First-principles data

amorphous InGaZnO₄ with 6.9 OH/nm², band of the Ga-O stretch of OH bonded to Ga (the lower in wavenumber of 2 such; one mode per cell) at the reacting site before the step O-H* + TiCl4 → O-TiCl3* + HCl, cell area 1.2 nm² by PBEsol (remark: not checked against measurements; one small patch, and a learned potential made the glass) → infrared intensity per cell for polarization perpendicular to the surface 32 km/mol
α-cristobalite SiO2(101) with 4.9 single silanols per nm², band of the bend of OH bonded to Si (mixed with the Si-O stretch of OH bonded to Si; motion of the slab's own bonds; 2 modes per cell) at the reacting site before the step O-HfI3* + H2O → O-HfI2(OH)* + HI (earlier: HfI4 binds at O-H and loses I as HI), 1.6 nm² cell by PBEsol (remark: not checked against measurements) → infrared intensity per cell for polarization perpendicular to the surface 130 km/mol